First-principles data

DFT-HSE06 predicts that Sn incorporated on the Ga sublattice (9-fold site) in hexagonal Ga$_{4}$Au$_{6}$Sr (P-6m2) (1 out of 12) has a substitution energy of 0.32 eV.
DFT-PBEsol predicts that Cd substituting for Ge in A15 V3Ge (Pm-3n) (1 in 8) has a substitution energy of 2.77 eV.
PET-OMat-S (machine-learned potential) gives In substituting for Al (site 7 of 8) in Al8PAs3Sb4 (Pm) (1 in 16) a substitution energy of 0.46 eV.
SevenNet-l3i5 (machine-learned potential) predicts that I incorporated on the Cl sublattice in rhombohedral YK$_{3}$Cl$_{6}$ (R-3) (1 out of 18) has a substitution energy of 1.03 eV.
r²SCAN+D3(BJ) predicts that C incorporated on the S sublattice (6-fold site) in trigonal Bi$_{3}$TeS$_{2}$ (P-3m1) (1 out of 12) (remark: doubtful) has a substitution energy of 5.06 eV.
SOGGA gives Sb incorporated on the Ti sublattice in B11 AgTi (1 out of 16) (remark: doubtful: it includes the strain energy of another functional's geometry) a substitution energy of -0.42 eV.
DFT-r2SCAN predicts that Nb incorporated on the Hf sublattice in a sheet of HfSHBr (1 out of 9) has a substitution energy of 2.94 eV.
PET-OMat-S (machine-learned potential) predicts that Au incorporated on the Pd sublattice in tetragonal PbPd$_{2}$La$_{2}$ (P4/mbm) (1 out of 12) has a substitution energy of -0.01 eV.
DFT-PBEsol gives Si incorporated on the N sublattice (site 3 of 6) in monoclinic Al$_{2}$In$_{2}$N$_{3}$Sb (Pm) (1 out of 12) a substitution energy of 2.91 eV.
BEEF-vdW gives Ga incorporated on the Al sublattice in tetragonal aluminium nitride (AlN) (P4$_{2}$/mnm) (1 out of 32) a substitution energy of 2.04 eV.
DFT-HSE06 predicts that Sn incorporated on the Al sublattice in tetragonal AlPd$_{3}$ (I4/mcm) (1 out of 8) has a substitution energy of 0.67 eV.
MACE-MPA-0 (machine-learned potential) predicts that Hg substituting for Al in Al2CS (P-4m2) (1 in 16) has a substitution energy of 3.09 eV.